{"compound": "MgNY2", "space_group": "Cmcm", "method": "r2SCAN meta-GGA", "formation energy from the elements [eV/atom]": -0.96}
{"compound": "Ba2N2Zn", "space_group": "I4/mmm", "method": "r2SCAN meta-GGA", "shear modulus G [GPa]": 25, "Young's modulus [GPa]": 65}
{"compound": "AsS5Sc5", "space_group": "C2/m", "method": "r2SCAN meta-GGA", "ρ_ph(300 K) along the best-conducting direction (r2SCAN, SOC-corrected where applicable) [μΩ cm]": 22.41}
{"compound": "Rb3In2Sb2", "space_group": "Immm", "method": "DFT (PBEsol)", "magnetization M [Bohr magnetons per atom]": 0.00}
{"compound": "Cu2In2SSe3", "space_group": "C2", "method": "r2SCAN meta-GGA", "density [g/cm3]": 5.49, "decomposition energy ΔE_d (compound minus competing phases) [meV atom⁻¹]": 2, "E_coh [eV/atom]": 3.47}
{"compound": "ordered Cd0.2Zn0.8Te", "space_group": "I-4", "method": "HSE06 hybrid DFT", "calculated band gap [eV]": 2.06}
{"compound": "Mg3SeTe2", "space_group": "R-3m", "method": "r²SCAN+rVV10", "density [g/cm3]": 4.69, "decomposition energy ΔE_d (compound minus competing phases) [meV atom⁻¹]": 49, "E_coh [eV/atom]": 3.31}
{"compound": "CoSi3Tb", "space_group": "I4mm", "method": "phonons alone in r²SCAN, at 300 K", "electron mean free path λ at 300 K (r2SCAN) [nm]": 9.1}